Calculated properties

a collision-limit estimate on ωB97M-V//PBE0-D3(BJ) run on gas-phase reaction Mn(EtCp)2 → Mn(EtCp) + EtCp (remark: not checked against measurements; the functionals disagree widely; a ground state's spin is unsure) finished: log₁₀ of the upper-bound high-pressure-limit rate coefficient in s⁻¹ at 200 °C = -11.4, log₁₀ of the upper-bound high-pressure-limit rate coefficient in s⁻¹ at 300 °C = -5.5, log₁₀ of the upper-bound high-pressure-limit rate coefficient in s⁻¹ at 400 °C = -1.4
a collision-limit estimate on r2SCAN-D4//PBE0-D3(BJ) run on the gas-phase reaction IrF2 → IrF + F (remark: not checked against measurements; spin-orbit coupling is treated only roughly) finished: log₁₀ of the upper-bound high-pressure-limit rate coefficient in s⁻¹ at 200 °C = -38.9, log₁₀ of the upper-bound high-pressure-limit rate coefficient in s⁻¹ at 300 °C = -29.2, log₁₀ of the upper-bound high-pressure-limit rate coefficient in s⁻¹ at 400 °C = -22.4
a collision-limit estimate on ωB97M(2)//PBE0-D3(BJ) run on gas-phase reaction GeEt3 → GeEt2 + Et (remark: not checked against measurements) finished: log₁₀ of the upper-bound high-pressure-limit rate coefficient in s⁻¹ at 200 °C = -1.8, log₁₀ of the upper-bound high-pressure-limit rate coefficient in s⁻¹ at 300 °C = 2.0, log₁₀ of the upper-bound high-pressure-limit rate coefficient in s⁻¹ at 400 °C = 4.6
a collision-limit estimate on PBE0-D3(BJ) run on gas-phase reaction [Ca(OH)2]2 → 2 Ca(OH)2 (remark: not checked against measurements) finished: log₁₀ of the upper-bound high-pressure-limit rate coefficient in s⁻¹ at 200 °C = -10.4, log₁₀ of the upper-bound high-pressure-limit rate coefficient in s⁻¹ at 300 °C = -5.6, log₁₀ of the upper-bound high-pressure-limit rate coefficient in s⁻¹ at 400 °C = -2.2
a collision-limit estimate on CCSD(T)//PBE0-D3(BJ) run on gas-phase reaction [BH2(SMe)]2 → 2 BH2(SMe) (remark: not checked against measurements) finished: log₁₀ of the upper-bound high-pressure-limit rate coefficient in s⁻¹ at 200 °C = 10.7, log₁₀ of the upper-bound high-pressure-limit rate coefficient in s⁻¹ at 300 °C = 12.2
a collision-limit estimate on ωB97M-V//PBE0-D3(BJ) run on gas-phase reaction MgCp(NMe2) → MgCp + NMe2 (remark: not checked against measurements) finished: log₁₀ of the upper-bound high-pressure-limit rate coefficient in s⁻¹ at 200 °C = -12.7, log₁₀ of the upper-bound high-pressure-limit rate coefficient in s⁻¹ at 300 °C = -7.1, log₁₀ of the upper-bound high-pressure-limit rate coefficient in s⁻¹ at 400 °C = -3.2
a collision-limit estimate on r2SCAN-D4//PBE0-D3(BJ) run on gas-phase reaction Ti(OMe)4(NH2Me) → Ti(OMe)4 + MeNH2 (remark: not checked against measurements; at the collision or kT/h limit) finished: log₁₀ of the upper-bound high-pressure-limit rate coefficient in s⁻¹ at 300 °C = 13.1
a collision-limit estimate on CCSD(T)//PBE0-D3(BJ) run on gas-phase reaction ZnCl(OMe) → Zn(OMe) + Cl (remark: not checked against measurements) finished: log₁₀ of the upper-bound high-pressure-limit rate coefficient in s⁻¹ at 200 °C = -31.5, log₁₀ of the upper-bound high-pressure-limit rate coefficient in s⁻¹ at 300 °C = -23.1, log₁₀ of the upper-bound high-pressure-limit rate coefficient in s⁻¹ at 400 °C = -17.1
a collision-limit estimate on r2SCAN-D4//PBE0-D3(BJ) run on the gas-phase reaction Ta(OEt)5 → Ta(OEt)4 + OEt (remark: not checked against measurements) finished: log₁₀ of the upper-bound high-pressure-limit rate coefficient in s⁻¹ at 200 °C = -24.5, log₁₀ of the upper-bound high-pressure-limit rate coefficient in s⁻¹ at 300 °C = -16.5, log₁₀ of the upper-bound high-pressure-limit rate coefficient in s⁻¹ at 400 °C = -10.8
a collision-limit estimate on CCSD(T)//PBE0-D3(BJ) run on gas-phase reaction SiH3(CH2tBu) → SiH3 + CH2tBu (remark: not checked against measurements) finished: log₁₀ of the upper-bound high-pressure-limit rate coefficient in s⁻¹ at 200 °C = -19.6, log₁₀ of the upper-bound high-pressure-limit rate coefficient in s⁻¹ at 300 °C = -12.8, log₁₀ of the upper-bound high-pressure-limit rate coefficient in s⁻¹ at 400 °C = -8.0
a collision-limit estimate on ωB97M-V//PBE0-D3(BJ) run on gas-phase reaction Si(nPr)(NMe2)3 → Si(NMe2)3 + nPr (remark: not checked against measurements) finished: log₁₀ of the upper-bound high-pressure-limit rate coefficient in s⁻¹ at 200 °C = -20.9, log₁₀ of the upper-bound high-pressure-limit rate coefficient in s⁻¹ at 300 °C = -13.6, log₁₀ of the upper-bound high-pressure-limit rate coefficient in s⁻¹ at 400 °C = -8.4
a collision-limit estimate on r2SCAN-D4//PBE0-D3(BJ) run on the gas-phase reaction [Sr(OiPr)2]2 → 2 Sr(OiPr)2 (remark: not checked against measurements) finished: log₁₀ of the upper-bound high-pressure-limit rate coefficient in s⁻¹ at 200 °C = -6.2, log₁₀ of the upper-bound high-pressure-limit rate coefficient in s⁻¹ at 300 °C = -1.3, log₁₀ of the upper-bound high-pressure-limit rate coefficient in s⁻¹ at 400 °C = 2.1
a collision-limit estimate on PBE0-D3(BJ) run on the gas-phase reaction NbO(NMe2)3 → NbO(NMe2)2 + NMe2 (remark: not checked against measurements) finished: log₁₀ of the upper-bound high-pressure-limit rate coefficient in s⁻¹ at 200 °C = -17.2, log₁₀ of the upper-bound high-pressure-limit rate coefficient in s⁻¹ at 300 °C = -10.8, log₁₀ of the upper-bound high-pressure-limit rate coefficient in s⁻¹ at 400 °C = -6.2
a collision-limit estimate on PBE0-D3(BJ) run on the gas-phase reaction GeCl2(NHMe2) → GeCl2 + HNMe2 (remark: not checked against measurements) finished: log₁₀ of the upper-bound high-pressure-limit rate coefficient in s⁻¹ at 200 °C = 6.1, log₁₀ of the upper-bound high-pressure-limit rate coefficient in s⁻¹ at 300 °C = 8.2, log₁₀ of the upper-bound high-pressure-limit rate coefficient in s⁻¹ at 400 °C = 9.7
a collision-limit estimate on r2SCAN-D4//PBE0-D3(BJ) run on the gas-phase reaction VO(OEt)3 → VO(OEt)2 + OEt (remark: not checked against measurements) finished: log₁₀ of the upper-bound high-pressure-limit rate coefficient in s⁻¹ at 200 °C = -20.6, log₁₀ of the upper-bound high-pressure-limit rate coefficient in s⁻¹ at 300 °C = -13.5, log₁₀ of the upper-bound high-pressure-limit rate coefficient in s⁻¹ at 400 °C = -8.5
a collision-limit estimate on PBE0-D3(BJ) run on gas-phase reaction CuCp2 → CuCp + Cp (remark: not checked against measurements) finished: log₁₀ of the upper-bound high-pressure-limit rate coefficient in s⁻¹ at 200 °C = -4.5, log₁₀ of the upper-bound high-pressure-limit rate coefficient in s⁻¹ at 300 °C = -0.5, log₁₀ of the upper-bound high-pressure-limit rate coefficient in s⁻¹ at 400 °C = 2.3